First-principles data

[PBEsol] In4Ni [I4/mmm]: volume = 21 Å³/atom
[PBE+D3(BJ)] In6TeSSe4 [Cm]: computed band gap = 0.6 eV
[r²SCAN] cubic potassium hexabromostannate, 2 GPa: volume = 30 Å³/atom
[SevenNet-l3i5 (machine-learned potential)] NbAlCs4Br12 [R-3m]: shear modulus (Hill average) = 3.02 GPa, Young's modulus (Hill average) = 7.93 GPa, elastic constant C11 = 13.13 GPa, elastic constant C12 = 5.31 GPa, elastic constant C13 = 4.20 GPa, elastic constant C33 = 10.49 GPa
[r²SCAN] rock-salt CsBr [Fm-3m]: formation energy = -2.1 eV/atom; vs experiment: CsBr (Pm-3m): formation enthalpy = -405.6 kJ/mol (single crystal, 298.15 K)
[SevenNet-l3i5 (machine-learned potential)] BaSrHfTiO6 [F-43m] (remark: without LO-TO splitting): highest zone-center phonon frequency = 788 cm-1
[LDA] SnSbBr [P3m1] (remark: doubtful: the cell is unstable against strain in DFT): elastic constant C11 = 52.19 GPa, elastic constant C12 = 31.97 GPa, elastic constant C13 = 28.35 GPa, elastic constant C33 = 46.02 GPa, elastic constant C44 = -13.03 GPa
[PBE] Rh2O3 [R-3c], -1.5% biaxial strain in the (10-10) plane: volume = 11 Å³/atom
[r²SCAN] Ag3Cu3Sn2 [Pm] (remark: doubtful: it includes the strain energy of another functional's geometry): formation energy = 0.1 eV/atom
[LDA] ordered NiS0.5Se0.5 [P4mm] (remark: doubtful: it relaxed to a cell whose proportions differ from the given one's by over 8%): volume = 15 Å³/atom
[PET-OMat-S+D3(BJ) (machine-learned potential)] ordered ZnSe0.4Te0.6 [I-4m2], ε_[001] = -3%, uniaxial: volume = 26 Å³/atom
[PBE] rock-salt zinc sulfide [Fm-3m]: energy relative to the P3m1 structure = 318.1 meV/atom